Computed values

Task: estimate the r²SCAN result for Au in Fm-3m (in shear on (111) along [11-2], other stresses relaxed).
Answer: interatomic distance of the Au-Au neighbours stretched most by the load at 0% strain in shear 2.917 Å, interatomic distance of the Au-Au neighbours stretched most by the load at 1.4% strain in shear 2.934 Å, interatomic distance of the Au-Au neighbours stretched most by the load at 3.5% strain in shear 2.960 Å, interatomic distance of the Au-Au neighbours stretched most by the load at 7% strain in shear 3.013 Å, interatomic distance of the Au-Au neighbours stretched most by the load at 8.8% strain in shear 3.041 Å and interatomic distance of the Au-Au neighbours stretched most by the load at 10.5% strain in shear 3.071 Å